Relaxed structures from a DFT study of interstitial H near the interface of pseudomorphic Al0.5Ga0.5N on GaN(0001)

They can include metastable forms and reference structures, such as a clean host or a free molecule. Learned potentials proposed many of the starting structures, and made any amorphous part.

A periodic cell (Al40Ga120HN160, charge -1), relaxed in r2SCAN:
321
Lattice="12.7344 0 0 0 11.0283 0 0 0 25.6158" pbc="T T T"
N 3.14 1.816 0.745
N 9.55 1.838 0.689
N 12.726 1.841 0.735
N 1.585 4.595 0.682
N 7.951 4.593 0.684
N 11.138 4.597 0.734
N 3.176 7.36 0.736
N 6.364 7.357 0.691
N 9.549 7.352 0.733
N 12.725 7.351 0.687
N 1.583 10.106 0.735
N 4.769 10.108 0.682
N 7.963 10.105 0.734
N 11.136 10.109 0.689
N 6.399 1.817 0.782
N 4.77 4.638 0.783
Ga 4.766 0.924 1.342
Ga 11.133 0.92 1.336
Ga 0.003 3.679 1.348
Ga 3.181 3.669 1.343
Ga 9.537 3.673 1.336
Ga 1.584 6.429 1.335
Ga 7.946 6.428 1.336
Ga 11.143 6.435 1.349
Ga 3.182 9.199 1.347
Ga 6.359 9.192 1.335
Ga 9.552 9.191 1.349
Ga 12.724 9.185 1.337
Ga 1.576 0.914 1.365
Ga 7.976 0.913 1.362
Ga 6.357 3.674 1.351
Ga 4.775 6.456 1.363
N 1.578 0.915 3.328
N 4.769 0.916 3.313
N 7.966 0.915 3.326
N 11.136 0.918 3.304
N 3.174 3.677 3.313
N 6.365 3.678 3.318
N 9.544 3.675 3.303
N 12.731 3.677 3.31
N 1.584 6.433 3.303
N 4.772 6.447 3.326
N 7.952 6.432 3.303
N 11.139 6.433 3.309
N 3.179 9.194 3.311
N 6.362 9.192 3.303
N 9.549 9.189 3.311
N 12.726 9.187 3.303
Ga 3.176 1.837 3.933
Ga 6.364 1.836 3.929
Ga 9.55 1.839 3.94
Ga 12.726 1.838 3.937
Ga 1.587 4.596 3.937
Ga 4.769 4.599 3.929
Ga 7.954 4.595 3.936
Ga 11.136 4.594 3.93
Ga 3.175 7.356 3.935
Ga 6.365 7.357 3.939
Ga 9.545 7.351 3.931
Ga 12.73 7.352 3.935
Ga 1.584 10.107 3.937
Ga 4.771 10.11 3.937
Ga 7.955 10.107 3.936
Ga 11.139 10.11 3.935
N 3.178 1.838 5.898
N 6.363 1.837 5.896
N 9.548 1.84 5.901
N 12.727 1.84 5.9
N 1.585 4.596 5.899
N 4.77 4.596 5.896
N 7.956 4.596 5.898
N 11.137 4.595 5.894
N 3.176 7.353 5.899
N 6.365 7.354 5.901
N 9.546 7.352 5.895
N 12.729 7.352 5.896
N 1.586 10.107 5.9
N 4.771 10.108 5.899
N 7.955 10.107 5.899
N 11.138 10.11 5.897
Ga 1.586 0.919 6.524
Ga 4.771 0.92 6.522
Ga 7.954 0.919 6.524
Ga 11.138 0.919 6.527
Ga 3.179 3.676 6.522
Ga 6.361 3.676 6.522
Ga 9.546 3.677 6.526
Ga 12.728 3.677 6.526
Ga 1.586 6.434 6.526
Ga 4.77 6.433 6.523
Ga 7.955 6.434 6.525
Ga 11.137 6.433 6.524
Ga 3.178 9.19 6.527
Ga 6.363 9.191 6.527
Ga 9.546 9.189 6.525
Ga 12.729 9.19 6.526
N 1.586 0.919 8.486
N 4.771 0.919 8.483
N 7.954 0.919 8.486
N 11.138 0.918 8.486
N 3.178 3.676 8.483
N 6.362 3.676 8.485
N 9.546 3.677 8.485
N 12.728 3.676 8.487
N 1.586 6.434 8.485
N 4.77 6.434 8.485
N 7.955 6.434 8.484
N 11.137 6.433 8.486
N 3.178 9.191 8.488
N 6.362 9.191 8.486
N 9.546 9.19 8.487
N 12.729 9.19 8.485
Ga 3.18 1.839 9.112
Ga 6.361 1.838 9.115
Ga 9.547 1.839 9.114
Ga 12.728 1.838 9.117
Ga 1.588 4.596 9.114
Ga 4.769 4.595 9.114
Ga 7.955 4.596 9.114
Ga 11.136 4.595 9.117
Ga 3.178 7.352 9.116
Ga 6.363 7.353 9.114
Ga 9.545 7.351 9.117
Ga 12.73 7.353 9.115
Ga 1.585 10.109 9.117
Ga 4.772 10.111 9.114
Ga 7.954 10.109 9.117
Ga 11.139 10.109 9.115
N 3.181 1.839 11.069
N 6.36 1.837 11.075
N 9.548 1.839 11.07
N 12.727 1.837 11.076
N 1.589 4.596 11.07
N 4.768 4.594 11.074
N 7.957 4.596 11.07
N 11.135 4.594 11.076
N 3.176 7.351 11.076
N 6.365 7.353 11.07
N 9.544 7.351 11.076
N 12.731 7.354 11.071
N 1.584 10.108 11.076
N 4.773 10.111 11.07
N 7.952 10.108 11.076
N 11.14 10.11 11.071
Ga 1.588 0.92 11.702
Ga 4.769 0.918 11.712
Ga 7.956 0.92 11.702
Ga 11.136 0.918 11.713
Ga 3.177 3.675 11.712
Ga 6.364 3.677 11.701
Ga 9.544 3.675 11.713
Ga 12.731 3.677 11.702
Ga 1.585 6.432 11.713
Ga 4.772 6.434 11.701
Ga 7.953 6.432 11.713
Ga 11.139 6.434 11.703
Ga 3.18 9.191 11.702
Ga 6.361 9.189 11.712
Ga 9.548 9.191 11.703
Ga 12.727 9.189 11.714
N 1.619 0.938 13.653
N 4.74 0.901 13.677
N 7.987 0.937 13.653
N 11.107 0.901 13.678
N 0.027 3.695 13.654
N 3.147 3.658 13.677
N 6.395 3.695 13.653
N 9.515 3.658 13.678
N 1.555 6.416 13.678
N 7.924 6.416 13.677
N 4.803 6.452 13.652
N 11.17 6.452 13.655
N 3.21 9.209 13.653
N 6.332 9.172 13.677
N 9.579 9.209 13.655
N 12.698 9.173 13.679
Al 3.179 1.838 14.26
Ga 6.365 1.839 14.273
Al 9.547 1.838 14.261
Ga 12.731 1.839 14.274
Al 1.587 4.596 14.261
Ga 4.772 4.596 14.272
Al 7.955 4.596 14.261
Ga 11.139 4.597 14.274
Ga 3.18 7.353 14.272
Al 6.363 7.352 14.259
Ga 9.548 7.354 14.275
Al 12.73 7.354 14.262
Ga 1.588 10.11 14.274
Al 4.771 10.109 14.261
Ga 7.956 10.11 14.274
Al 11.138 10.11 14.264
N 3.146 1.818 16.151
N 9.515 1.818 16.153
N 0.025 1.855 16.228
N 6.394 1.855 16.226
N 1.552 4.577 16.152
N 4.801 4.613 16.225
N 7.923 4.577 16.152
N 11.168 4.614 16.228
N 6.33 7.333 16.15
N 12.696 7.336 16.154
N 3.209 7.369 16.225
N 9.577 7.372 16.23
N 1.616 10.127 16.228
N 4.738 10.088 16.153
N 7.986 10.126 16.228
N 11.105 10.092 16.157
Al 1.591 0.921 16.798
Ga 4.763 0.913 16.801
Al 7.961 0.921 16.799
Ga 11.13 0.916 16.809
Ga 3.171 3.672 16.8
Al 6.368 3.679 16.795
Ga 9.54 3.67 16.803
Al 12.733 3.678 16.797
Ga 1.579 6.431 16.802
Al 4.776 6.437 16.796
Ga 7.947 6.431 16.802
Al 11.143 6.437 16.801
Al 3.182 9.192 16.798
Ga 6.357 9.184 16.803
Al 9.551 9.195 16.803
Ga 12.722 9.188 16.808
N 1.621 0.939 18.685
N 7.993 0.938 18.686
N 0.026 3.694 18.684
N 6.4 3.698 18.68
N 4.806 6.456 18.683
N 11.173 6.456 18.691
N 3.21 9.207 18.685
N 9.582 9.214 18.693
N 4.739 0.896 18.751
N 11.107 0.903 18.764
N 3.144 3.659 18.75
N 9.518 3.656 18.755
N 1.553 6.42 18.754
N 7.924 6.418 18.754
N 6.335 9.168 18.755
N 12.698 9.176 18.763
Ga 0.008 1.843 19.345
Al 3.175 1.835 19.327
Ga 6.372 1.842 19.33
Al 9.54 1.835 19.34
Al 1.576 4.596 19.322
Ga 4.779 4.601 19.329
Al 7.955 4.595 19.322
Ga 11.146 4.601 19.337
Al 6.357 7.346 19.337
Ga 3.188 7.354 19.34
Ga 9.554 7.36 19.34
Al 12.725 7.353 19.337
Ga 1.598 10.118 19.345
Al 4.766 10.098 19.324
Ga 7.961 10.117 19.343
Al 11.134 10.11 19.341
N 3.148 1.819 21.205
N 9.508 1.818 21.23
N 1.532 4.585 21.198
N 7.934 4.583 21.2
N 6.326 7.322 21.225
N 12.693 7.341 21.225
N 4.735 10.063 21.2
N 11.103 10.095 21.228
N 0.034 1.857 21.302
N 6.394 1.856 21.275
N 4.803 4.609 21.274
N 11.168 4.619 21.293
N 3.211 7.36 21.295
N 9.578 7.378 21.296
N 1.625 10.133 21.302
N 7.982 10.131 21.299
Ga 4.763 0.893 21.843
Ga 3.155 3.68 21.842
Al 6.38 3.685 21.847
Al 1.614 0.934 21.895
Al 7.946 0.93 21.89
Ga 11.131 0.921 21.878
Ga 9.535 3.674 21.87
Al 12.733 3.683 21.869
Ga 1.575 6.427 21.869
Al 4.776 6.417 21.889
Ga 7.947 6.426 21.869
Al 11.143 6.442 21.871
Al 3.187 9.184 21.872
Ga 6.351 9.176 21.872
Al 9.549 9.201 21.875
Ga 12.725 9.194 21.875
N 6.466 3.734 23.702
N 4.742 0.797 23.754
N 11.109 0.909 23.832
N 1.671 0.967 23.785
N 7.968 0.955 23.778
N 0.013 3.703 23.761
N 3.061 3.708 23.753
N 9.523 3.66 23.826
N 1.536 6.427 23.824
N 4.808 6.417 23.777
N 7.934 6.42 23.826
N 11.174 6.464 23.764
N 6.337 9.143 23.827
N 3.21 9.183 23.764
N 9.582 9.223 23.767
N 12.699 9.187 23.831
Ga 0.03 1.844 24.393
Al 9.529 1.838 24.402
Al 3.315 1.915 24.443
Ga 6.261 1.893 24.423
Ga 4.769 4.475 24.424
Al 1.562 4.607 24.388
Al 7.964 4.599 24.391
Ga 11.141 4.602 24.394
Ga 3.193 7.328 24.393
Al 6.353 7.325 24.403
Ga 9.55 7.368 24.393
Al 12.726 7.367 24.402
Ga 1.613 10.137 24.393
Al 4.769 10.075 24.388
Ga 7.946 10.13 24.392
Al 11.137 10.119 24.403
H 4.753 2.745 25.026

A periodic cell (Al40Ga120HN160, charge -1), relaxed in r2SCAN:
321
Lattice="12.7344 0 0 0 11.0283 0 0 0 25.6158" pbc="T T T"
N 3.256 1.797 0.612
N 1.59 4.685 0.613
N 6.382 1.838 0.726
N 9.534 1.836 0.678
N 12.664 1.8 0.658
N 4.742 4.578 0.747
N 7.957 4.587 0.687
N 11.179 4.578 0.746
N 6.364 7.338 0.685
N 9.555 7.34 0.732
N 3.191 7.38 0.728
N 12.727 7.378 0.681
N 4.787 10.099 0.679
N 7.961 10.103 0.729
N 11.127 10.098 0.678
N 1.593 10.158 0.746
Ga 4.785 0.909 1.324
Ga 7.964 0.921 1.35
Ga 11.12 0.908 1.323
Ga 9.565 3.674 1.337
Ga 7.954 6.42 1.339
Ga 11.163 6.42 1.349
Ga 1.587 6.457 1.324
Ga 0.004 9.214 1.338
Ga 6.361 9.175 1.337
Ga 9.556 9.181 1.349
Ga 1.599 1.049 1.381
Ga 0.113 3.622 1.381
Ga 3.07 3.614 1.373
Ga 6.352 3.68 1.35
Ga 4.766 6.42 1.35
Ga 3.18 9.221 1.35
H 1.603 2.766 2.01
N 4.772 0.92 3.295
N 7.961 0.922 3.308
N 11.143 0.92 3.294
N 6.377 3.679 3.31
N 9.543 3.676 3.302
N 1.591 6.431 3.296
N 4.786 6.442 3.31
N 7.958 6.434 3.303
N 11.137 6.44 3.309
N 3.19 9.184 3.311
N 6.367 9.194 3.3
N 9.552 9.195 3.307
N 12.729 9.182 3.303
N 1.594 0.875 3.363
N 3.227 3.702 3.362
N 12.697 3.701 3.363
Ga 0.009 1.844 3.932
Ga 3.176 1.847 3.937
Ga 6.363 1.84 3.928
Ga 9.556 1.841 3.931
Ga 1.595 4.586 3.936
Ga 4.797 4.608 3.95
Ga 7.961 4.595 3.933
Ga 11.124 4.606 3.946
Ga 0 7.346 3.931
Ga 3.185 7.346 3.928
Ga 6.37 7.359 3.934
Ga 9.55 7.357 3.93
Ga 1.591 10.087 3.947
Ga 4.773 10.114 3.932
Ga 7.959 10.113 3.929
Ga 11.148 10.114 3.931
N 3.187 1.838 5.906
N 6.368 1.84 5.894
N 9.552 1.84 5.896
N 12.732 1.838 5.903
N 1.593 4.598 5.906
N 4.788 4.603 5.916
N 7.96 4.597 5.898
N 11.132 4.602 5.913
N -0.001 7.351 5.897
N 3.186 7.35 5.895
N 6.37 7.357 5.897
N 9.549 7.356 5.895
N 1.592 10.097 5.913
N 4.777 10.11 5.896
N 7.959 10.112 5.893
N 11.143 10.11 5.896
Ga 1.592 0.915 6.519
Ga 4.776 0.921 6.524
Ga 7.959 0.922 6.521
Ga 11.144 0.921 6.523
Ga 3.188 3.68 6.519
Ga 6.371 3.677 6.529
Ga 9.549 3.677 6.529
Ga 12.731 3.679 6.519
Ga 1.593 6.434 6.524
Ga 4.778 6.438 6.529
Ga 7.96 6.435 6.523
Ga 11.14 6.437 6.528
Ga 3.186 9.186 6.527
Ga 6.368 9.194 6.522
Ga 9.55 9.193 6.521
Ga 12.733 9.187 6.527
N 1.591 0.919 8.487
N 4.777 0.919 8.486
N 7.959 0.92 8.485
N 11.141 0.919 8.485
N 3.185 3.678 8.485
N 6.37 3.676 8.492
N 9.549 3.676 8.489
N 12.733 3.677 8.487
N 1.592 6.436 8.486
N 4.776 6.437 8.492
N 7.959 6.434 8.485
N 11.141 6.436 8.491
N 3.186 9.19 8.49
N 6.368 9.192 8.483
N 9.55 9.192 8.486
N 12.732 9.19 8.488
Ga -0.001 1.839 9.112
Ga 3.185 1.84 9.109
Ga 6.367 1.837 9.116
Ga 9.552 1.839 9.114
Ga 1.593 4.596 9.109
Ga 4.775 4.595 9.114
Ga 7.96 4.597 9.116
Ga 11.142 4.595 9.114
Ga 0.001 7.353 9.115
Ga 3.183 7.352 9.118
Ga 6.369 7.355 9.114
Ga 9.549 7.354 9.116
Ga 1.591 10.109 9.113
Ga 4.777 10.111 9.113
Ga 7.958 10.11 9.114
Ga 11.143 10.111 9.113
N 3.186 1.84 11.07
N 6.365 1.837 11.078
N 9.552 1.84 11.072
N 12.731 1.837 11.075
N 1.594 4.597 11.07
N 4.774 4.595 11.077
N 7.961 4.598 11.073
N 11.14 4.595 11.076
N 0.002 7.354 11.073
N 3.181 7.351 11.079
N 6.37 7.355 11.072
N 9.548 7.352 11.077
N 1.589 10.108 11.076
N 4.778 10.111 11.072
N 7.957 10.109 11.076
N 11.144 10.111 11.072
Ga 1.593 0.921 11.698
Ga 4.773 0.919 11.71
Ga 7.96 0.92 11.701
Ga 11.141 0.919 11.71
Ga 0.001 3.678 11.698
Ga 3.181 3.676 11.709
Ga 6.368 3.678 11.7
Ga 9.549 3.676 11.711
Ga 1.59 6.432 11.711
Ga 4.777 6.435 11.7
Ga 7.957 6.433 11.712
Ga 11.143 6.435 11.7
Ga 3.185 9.192 11.7
Ga 6.365 9.19 11.711
Ga 9.552 9.192 11.701
Ga 12.732 9.19 11.71
N 1.623 0.939 13.653
N 4.744 0.902 13.678
N 7.991 0.938 13.655
N 11.111 0.902 13.678
N 0.032 3.695 13.653
N 3.152 3.659 13.677
N 6.399 3.695 13.655
N 9.519 3.659 13.678
N 1.561 6.416 13.678
N 7.928 6.416 13.679
N 4.808 6.452 13.655
N 11.174 6.452 13.654
N 3.216 9.21 13.654
N 6.336 9.173 13.679
N 9.582 9.209 13.655
N 12.703 9.173 13.678
Ga 0.001 1.84 14.27
Al 3.184 1.839 14.257
Ga 6.368 1.84 14.271
Al 9.551 1.839 14.259
Al 1.592 4.596 14.258
Ga 4.777 4.597 14.27
Al 7.959 4.596 14.259
Ga 11.144 4.597 14.27
Al 0 7.353 14.258
Ga 3.185 7.354 14.27
Al 6.368 7.353 14.259
Ga 9.552 7.354 14.272
Ga 1.593 10.111 14.269
Al 4.776 10.11 14.258
Ga 7.96 10.111 14.272
Al 11.143 10.11 14.258
N 3.151 1.82 16.151
N 9.517 1.82 16.152
N 0.029 1.856 16.227
N 6.397 1.856 16.228
N 1.559 4.577 16.152
N 4.806 4.613 16.227
N 7.926 4.577 16.152
N 11.172 4.613 16.227
N 6.335 7.333 16.153
N 12.701 7.334 16.152
N 3.214 7.37 16.227
N 9.58 7.37 16.228
N 1.622 10.127 16.226
N 4.743 10.091 16.152
N 7.989 10.127 16.228
N 11.108 10.091 16.152
Al 1.596 0.922 16.793
Ga 4.768 0.915 16.799
Al 7.963 0.922 16.795
Ga 11.134 0.915 16.799
Al 0.004 3.68 16.793
Ga 3.176 3.673 16.798
Al 6.372 3.68 16.795
Ga 9.542 3.673 16.8
Ga 1.584 6.43 16.799
Al 4.78 6.437 16.795
Ga 7.951 6.429 16.802
Al 11.146 6.437 16.794
Al 3.188 9.194 16.793
Ga 6.359 9.185 16.801
Al 9.555 9.193 16.796
Ga 12.726 9.186 16.798
N 1.627 0.94 18.682
N 7.994 0.939 18.685
N 0.034 3.698 18.683
N 6.403 3.698 18.685
N 4.811 6.455 18.685
N 11.176 6.455 18.684
N 3.219 9.212 18.682
N 9.585 9.209 18.686
N 4.745 0.9 18.754
N 11.108 0.9 18.754
N 3.152 3.659 18.753
N 9.517 3.659 18.755
N 1.559 6.418 18.755
N 7.927 6.414 18.759
N 6.336 9.17 18.756
N 12.701 9.173 18.752
Ga 0.007 1.843 19.327
Al 3.179 1.836 19.325
Ga 6.377 1.845 19.33
Al 9.544 1.837 19.328
Al 1.587 4.595 19.325
Ga 4.784 4.601 19.331
Al 7.954 4.592 19.334
Ga 11.149 4.601 19.331
Al 6.362 7.349 19.333
Ga 3.193 7.359 19.331
Ga 9.559 7.356 19.335
Al 12.727 7.352 19.328
Ga 1.599 10.114 19.328
Al 4.771 10.105 19.327
Ga 7.966 10.114 19.333
Al 11.137 10.105 19.328
N 3.15 1.817 21.209
N 9.511 1.821 21.214
N 1.556 4.579 21.21
N 7.923 4.574 21.223
N 6.332 7.329 21.222
N 12.694 7.336 21.214
N 4.741 10.084 21.213
N 11.105 10.084 21.214
N 0.028 1.856 21.279
N 6.402 1.86 21.284
N 4.809 4.615 21.285
N 11.172 4.616 21.284
N 3.219 7.375 21.285
N 9.581 7.368 21.292
N 1.623 10.127 21.281
N 7.99 10.127 21.289
Al 1.596 0.922 21.855
Ga 4.772 0.911 21.851
Al 7.963 0.923 21.864
Ga 11.127 0.911 21.853
Al 0.004 3.681 21.856
Ga 3.175 3.673 21.856
Al 6.37 3.681 21.871
Ga 9.544 3.672 21.871
Ga 1.582 6.438 21.853
Al 4.778 6.434 21.871
Ga 7.949 6.426 21.87
Al 11.149 6.435 21.871
Al 3.187 9.197 21.868
Ga 6.357 9.183 21.867
Al 9.555 9.191 21.867
Ga 12.727 9.189 21.868
N 1.628 0.944 23.736
N 0.037 3.7 23.737
N 4.757 0.89 23.793
N 7.993 0.937 23.755
N 11.091 0.891 23.795
N 3.147 3.657 23.799
N 6.398 3.698 23.762
N 9.52 3.657 23.825
N 1.556 6.437 23.794
N 7.924 6.409 23.824
N 4.807 6.45 23.762
N 11.182 6.452 23.762
N 3.217 9.221 23.758
N 6.334 9.163 23.82
N 9.584 9.204 23.757
N 12.701 9.181 23.821
Al 3.195 1.83 24.371
Ga 6.371 1.84 24.393
Al 9.546 1.835 24.398
Ga 12.727 1.836 24.364
Al 1.589 4.614 24.372
Ga 4.763 4.59 24.418
Al 7.955 4.588 24.408
Ga 11.165 4.59 24.417
Al 6.361 7.343 24.405
Ga 9.559 7.348 24.398
Ga 3.186 7.364 24.395
Al 12.733 7.361 24.401
Ga 1.598 10.135 24.416
Al 4.775 10.108 24.398
Ga 7.964 10.109 24.394
Al 11.136 10.108 24.398

A periodic cell (Al40Ga120HN160, charge -1), relaxed in r2SCAN:
321
Lattice="12.7344 0 0 0 11.0283 0 0 0 25.6158" pbc="T T T"
N 0 1.838 0.729
N 6.365 1.841 0.726
N 9.546 1.838 0.687
N 3.18 1.881 0.747
N 1.583 4.601 0.691
N 4.778 4.604 0.736
N 7.956 4.594 0.687
N 11.14 4.595 0.733
N 6.368 7.348 0.69
N 12.723 7.346 0.689
N 3.181 7.356 0.73
N 9.549 7.354 0.735
N 4.808 10.089 0.747
N 7.963 10.112 0.735
N 11.131 10.109 0.688
N 1.555 10.091 0.78
Ga 4.761 0.914 1.347
Ga 7.957 0.923 1.347
Ga 11.137 0.916 1.335
Ga 0.005 3.677 1.348
Ga 6.366 3.678 1.347
Ga 9.542 3.672 1.336
Ga 1.582 6.436 1.335
Ga 4.777 6.443 1.347
Ga 7.95 6.429 1.337
Ga 11.143 6.434 1.349
Ga 9.552 9.197 1.348
Ga 12.71 9.179 1.348
Ga 1.602 0.918 1.356
Ga 3.176 3.693 1.352
Ga 3.185 9.203 1.355
Ga 6.375 9.18 1.352
N 1.588 0.922 3.321
N 4.774 0.921 3.316
N 7.958 0.921 3.31
N 11.137 0.918 3.302
N 3.178 3.689 3.321
N 6.366 3.679 3.31
N 9.545 3.675 3.301
N 12.732 3.678 3.311
N 1.584 6.436 3.303
N 4.775 6.438 3.311
N 7.955 6.431 3.303
N 11.139 6.433 3.31
N 3.181 9.19 3.321
N 6.373 9.185 3.321
N 9.549 9.192 3.311
N 12.719 9.185 3.317
Ga 3.181 1.844 3.934
Ga 6.364 1.839 3.935
Ga 9.548 1.838 3.934
Ga 12.73 1.838 3.933
Ga 1.587 4.601 3.94
Ga 4.773 4.6 3.936
Ga 7.957 4.595 3.935
Ga 11.138 4.594 3.931
Ga 3.179 7.353 3.933
Ga 6.367 7.351 3.941
Ga 9.546 7.353 3.931
Ga 12.729 7.351 3.94
Ga 1.584 10.107 3.93
Ga 4.776 10.109 3.934
Ga 7.958 10.11 3.937
Ga 11.137 10.111 3.94
N 3.18 1.84 5.899
N 6.365 1.84 5.898
N 9.548 1.839 5.896
N 12.729 1.84 5.897
N 1.586 4.597 5.901
N 4.774 4.597 5.899
N 7.957 4.596 5.896
N 11.138 4.595 5.894
N 3.18 7.351 5.898
N 6.365 7.351 5.902
N 9.547 7.353 5.895
N 12.73 7.351 5.901
N 1.587 10.109 5.897
N 4.773 10.11 5.899
N 7.957 10.111 5.9
N 11.137 10.111 5.901
Ga 1.588 0.919 6.522
Ga 4.772 0.92 6.522
Ga 7.956 0.921 6.526
Ga 11.139 0.921 6.526
Ga 3.18 3.678 6.523
Ga 6.364 3.677 6.526
Ga 9.547 3.677 6.524
Ga 12.729 3.677 6.526
Ga 1.588 6.435 6.527
Ga 4.771 6.434 6.527
Ga 7.957 6.433 6.526
Ga 11.138 6.433 6.525
Ga 3.179 9.191 6.522
Ga 6.364 9.191 6.524
Ga 9.547 9.191 6.527
Ga 12.73 9.191 6.524
N 1.587 0.92 8.485
N 4.772 0.92 8.483
N 7.955 0.92 8.487
N 11.138 0.92 8.485
N 3.18 3.678 8.483
N 6.364 3.677 8.487
N 9.547 3.677 8.483
N 12.729 3.677 8.487
N 1.588 6.434 8.486
N 4.771 6.434 8.488
N 7.956 6.433 8.484
N 11.138 6.433 8.486
N 3.179 9.191 8.485
N 6.364 9.191 8.484
N 9.546 9.19 8.488
N 12.73 9.191 8.484
Ga 3.181 1.839 9.112
Ga 6.362 1.838 9.116
Ga 9.548 1.84 9.115
Ga 12.729 1.838 9.116
Ga 1.589 4.596 9.114
Ga 4.77 4.595 9.117
Ga 7.957 4.596 9.115
Ga 11.137 4.595 9.117
Ga 3.179 7.353 9.117
Ga 6.365 7.354 9.114
Ga 9.546 7.352 9.118
Ga 12.731 7.354 9.114
Ga 1.587 10.109 9.115
Ga 4.772 10.111 9.113
Ga 7.954 10.109 9.117
Ga 11.14 10.111 9.114
N 3.182 1.84 11.069
N 6.361 1.837 11.076
N 9.549 1.84 11.071
N 12.728 1.837 11.076
N 1.59 4.597 11.07
N 4.769 4.594 11.076
N 7.957 4.597 11.071
N 11.136 4.595 11.076
N 3.177 7.351 11.076
N 6.366 7.354 11.07
N 9.544 7.351 11.076
N 12.732 7.354 11.07
N 1.585 10.108 11.075
N 4.774 10.111 11.069
N 7.953 10.108 11.076
N 11.14 10.111 11.07
Ga 1.589 0.92 11.701
Ga 4.769 0.918 11.712
Ga 7.956 0.92 11.702
Ga 11.136 0.918 11.713
Ga 3.178 3.675 11.712
Ga 6.365 3.678 11.702
Ga 9.545 3.676 11.714
Ga 12.731 3.678 11.702
Ga 1.586 6.433 11.713
Ga 4.773 6.435 11.702
Ga 7.953 6.433 11.714
Ga 11.139 6.435 11.703
Ga 3.181 9.192 11.702
Ga 6.361 9.19 11.713
Ga 9.548 9.191 11.703
Ga 12.728 9.19 11.713
N 1.619 0.938 13.653
N 4.741 0.902 13.677
N 7.987 0.938 13.654
N 11.107 0.901 13.678
N 0.027 3.696 13.654
N 3.148 3.659 13.676
N 6.396 3.696 13.654
N 9.516 3.659 13.678
N 1.556 6.416 13.677
N 7.924 6.416 13.678
N 4.803 6.452 13.653
N 11.17 6.452 13.655
N 3.211 9.209 13.653
N 6.332 9.172 13.677
N 9.579 9.209 13.654
N 12.699 9.172 13.677
Al 3.18 1.839 14.259
Ga 6.365 1.84 14.273
Al 9.547 1.839 14.261
Ga 12.731 1.84 14.273
Al 1.588 4.596 14.26
Ga 4.773 4.597 14.272
Al 7.956 4.597 14.262
Ga 11.14 4.597 14.275
Ga 3.181 7.353 14.274
Al 6.364 7.353 14.261
Ga 9.548 7.354 14.276
Al 12.73 7.353 14.262
Ga 1.589 10.11 14.273
Al 4.772 10.11 14.26
Ga 7.957 10.11 14.274
Al 11.138 10.109 14.261
N 3.147 1.82 16.15
N 9.514 1.821 16.152
N 0.024 1.857 16.227
N 6.395 1.857 16.227
N 1.555 4.576 16.15
N 4.801 4.613 16.225
N 7.923 4.579 16.154
N 11.168 4.615 16.23
N 6.331 7.333 16.152
N 12.696 7.333 16.153
N 3.209 7.367 16.228
N 9.576 7.371 16.232
N 1.617 10.126 16.226
N 4.739 10.09 16.151
N 7.986 10.126 16.228
N 11.104 10.09 16.153
Al 1.592 0.922 16.794
Ga 4.764 0.915 16.8
Al 7.961 0.921 16.797
Ga 11.129 0.913 16.803
Al 0.001 3.681 16.797
Ga 3.172 3.673 16.801
Al 6.368 3.682 16.797
Ga 9.539 3.673 16.805
Ga 1.578 6.427 16.804
Al 4.778 6.435 16.799
Ga 7.946 6.431 16.808
Al 11.143 6.438 16.802
Al 3.184 9.192 16.795
Ga 6.356 9.185 16.804
Al 9.551 9.194 16.803
Ga 12.721 9.185 16.804
N 1.621 0.94 18.68
N 7.995 0.937 18.684
N 0.03 3.701 18.685
N 6.4 3.703 18.684
N 4.811 6.45 18.686
N 11.173 6.457 18.692
N 3.214 9.207 18.681
N 9.581 9.213 18.693
N 4.743 0.902 18.75
N 11.104 0.898 18.754
N 3.147 3.659 18.752
N 9.515 3.66 18.76
N 1.552 6.411 18.756
N 7.923 6.419 18.763
N 6.332 9.171 18.755
N 12.695 9.17 18.756
Ga -0.001 1.846 19.324
Al 3.175 1.836 19.325
Ga 6.379 1.848 19.323
Al 9.543 1.836 19.334
Al 1.585 4.589 19.339
Ga 4.777 4.597 19.342
Al 7.95 4.597 19.336
Ga 11.147 4.603 19.339
Ga 3.188 7.349 19.327
Al 6.356 7.353 19.342
Ga 9.554 7.36 19.342
Al 12.727 7.351 19.34
Ga 1.594 10.113 19.329
Al 4.766 10.106 19.326
Ga 7.959 10.114 19.344
Al 11.135 10.106 19.34
N 3.144 1.812 21.203
N 9.514 1.822 21.221
N 1.556 4.564 21.226
N 7.923 4.584 21.224
N 6.322 7.337 21.231
N 12.698 7.334 21.228
N 4.731 10.089 21.205
N 11.105 10.089 21.228
N 0.013 1.865 21.269
N 6.416 1.869 21.266
N 4.8 4.603 21.296
N 11.169 4.62 21.295
N 3.211 7.349 21.271
N 9.578 7.376 21.298
N 1.619 10.126 21.275
N 7.979 10.128 21.3
Al 1.579 0.927 21.843
Ga 4.78 0.924 21.837
Al 3.182 9.174 21.844
Al 7.962 0.925 21.867
Ga 11.13 0.916 21.868
Ga 3.17 3.644 21.897
Al -0.001 3.679 21.868
Al 6.372 3.681 21.867
Ga 9.538 3.675 21.869
Ga 1.581 6.418 21.871
Al 4.773 6.426 21.872
Ga 7.942 6.438 21.874
Al 11.145 6.444 21.873
Ga 0 9.192 21.893
Ga 6.33 9.197 21.899
Al 9.549 9.2 21.877
N 1.55 0.973 23.699
N 4.83 0.952 23.748
N 3.208 9.124 23.701
N 8.009 0.943 23.759
N 11.094 0.901 23.824
N 3.144 3.6 23.849
N 0.019 3.704 23.761
N 6.415 3.714 23.759
N 9.512 3.665 23.827
N 1.548 6.387 23.827
N 4.809 6.429 23.765
N 7.917 6.431 23.83
N 11.173 6.464 23.766
N 6.282 9.195 23.849
N 9.576 9.22 23.768
N 12.713 9.179 23.841
Al 3.184 1.677 24.446
Al 9.546 1.839 24.401
Ga 12.722 1.846 24.381
Ga 6.393 1.856 24.376
Al 1.594 4.564 24.404
Ga 4.764 4.568 24.393
Al 7.952 4.609 24.401
Ga 11.145 4.608 24.393
Ga 3.183 7.331 24.381
Al 0.004 7.361 24.401
Al 6.341 7.37 24.403
Ga 9.55 7.367 24.395
Ga 7.93 10.114 24.392
Al 11.148 10.107 24.401
Ga 1.69 10.166 24.423
Al 4.634 10.191 24.447
H 3.204 0.013 25.043
